formula & symmetry & system & functional & remark & substitution energy E$_{sub}$ [eV] \\
\hline
HZn$_2$BO$_4$ & P2$_1$, #4 & Fe-on-Zn substitution (site 2 of 2), 1 of 8 replaced & HSE06 & - & 0.09 \\
Zr2Ta3Ge4 & P21/c & Sc substituting for Ta (14-fold site), 1 in 12 & PBEsol & - & -0.78 \\
Cu2CdGeSe2Te2 & C2 & Si substituting for Ge, 1 in 4 & r2SCAN+rVV10 & - & -0.23 \\
La$_6$As$_2$SbBi$_3$ & P$\bar{1}$, #2 & Te-on-Bi substitution (site 2 of 2), 1 of 9 replaced & r2SCAN+SOC & doubtful: it includes the strain energy of another functional's geometry & -1.61 \\
Mn2CoAl & P4mm & Fe substituting for Co, 1 in 8 & r2SCAN & - & 0.75 \\
CdSnSCl2 & Cmcm & Se incorporated on the Cl sublattice (Se_Cl), substituted fraction x = 1/12 & mBEEF & doubtful: it includes the strain energy of another functional's geometry & 2.35 \\
Ra$_3$Mg$_2$Sb$_4$ & C2/m, #12 & Bi-on-Sb substitution (3-fold site), 1 of 16 replaced & PET-MAD-S 1.6+D3(BJ) (machine-learned potential) & - & 0.40 \\
Ga2TeS & - & Si substituting for Ga (next to 1 Ga, 1 S and 2 Te) in a sheet, 1 in 16 & r2SCAN+SOC & doubtful: it includes the strain energy of another functional's geometry & 1.62 \\
VMo$_3$ & Fm$\bar{3}$m, #225 & Nb-on-vanadium substitution, 1 of 8 replaced & PBEsol & - & 0.20 \\
Ba$_2$AgAu$_4$Sb$_3$ & C222, #21 & Mg-on-Au substitution (site 3 of 3), 1 of 12 replaced & PBEsol & - & 0.41 \\
Al$_5$BN$_3$As$_3$ & P3m1, #156 & P-on-N substitution (site 1 of 3), 1 of 12 replaced & HSE06 & doubtful: it includes the strain energy of another functional's geometry & 0.92 \\
H$_2$MnPCO$_6$ & C2/m, #12 & Si-on-P substitution, 1 of 4 replaced & r2SCAN+rVV10 & doubtful: it includes the strain energy of another functional's geometry & -0.39 \\